{"formula": "clean Ru(0001) vs. SiOCH modelled as methylated a-SiO2 with 2.8 Si-CH3/nm² and 1.4 OH/nm²", "case": "initial uptake of RuO4 after the inhibitor 1,3-dimethylimidazol-2-ylidene (100 Pa; a layer with a one-molecule gap in each cell wherever it stays), gas-phase precursor at a pressure of 10 Pa", "xc": "transition-state theory on r2SCAN+rVV10 (no better than guessing on published processes)", "remark": "this method missed its lab check on sticking probabilities; first steps on ideal surfaces, not a film's selectivity; one patch of a glass that a learned potential made; the slab may have a lower form; this approach missed its lab check on selectivity; uptake on Ru(0001) may be too high; uptake on SiOCH may be too low", "log10[uptake rate on Ru(0001) / uptake rate on SiOCH] at 150 °C": 13.2, "log10[uptake rate on Ru(0001) / uptake rate on SiOCH] at 250 °C": 11.5, "log10[uptake rate on Ru(0001) / uptake rate on SiOCH] at 350 °C": 10.2}